Simulation summary

At the LDA on r²SCAN geometries level, 1/2[01-1](011) slip in titanium digermanide (TiGe2) (Fddd) (interplanar spacing at the slip plane 2.18 Å, lattice parameters b < a < c) (remark: not checked against measurements) shows a γ_usf, relaxed parallel as well as perpendicular to the slip plane of 1401 mJ/m².